Crystal & Functional & Shortest distance across [Å] & Interface dipole [eV] \\
\hline
Pnma NiSi(111) on C2/m As2Te3(001) & r2SCAN+rVV10 & 2.28 & 0.11 \\